First-principles data

Pt4SeS7, 2D sheet, biaxial strain ε∥ = +2%
functional: GFN1-xTB (tight binding)
me*: 0.70 mₑ

Ge5SSe2Te2 in No. 1, ordered Cm structure with 40% unlike-atom pairs
functional: DFT-PBEsol
relative energy taking the Cm atomic ordering with 0% unlike-species pairs as zero: 2.686 meV/atom

In3P2As in No. 119
functional: PBE+D3(BJ)
elastic constant C33: 87.51 GPa
elastic constant C44: 39.89 GPa
ν (Hill average): 0.294
empirically estimated Vickers hardness: 4.493 GPa
longitudinal sound velocity vl (polycrystalline): 4.497 km s⁻¹
S-wave velocity of the polycrystalline material: 2.427 km s⁻¹

AuScPb2 in Fm-3m
functional: PET-MAD-S 1.6 (machine-learned potential)
mean atomic volume: 24.2 Å³/atom